Task: estimate the r²SCAN+rVV10 result for a gain peak (mostly the Ge-H stretch of GeH bonded to Ge and two Si) in the infrared difference spectrum (after less before, reacting groups only, field normal to the surface, 20 cm-1 line width) of the step SiH3CH3(g) → SiH2CH3* + H* (at the two atoms of one dimer (bare Ge and bare Ge)) on otherwise H-terminated Si(001)-2×1 (2.4 nm² supercell) (remark: not checked against measurements; this method's intensities are noisy on Si and Ge, and weak ones by twofold or more; the product may have lower forms).
Answer: IR intensity gain per cell, expressed as a single line of equal peak height 24 km/mol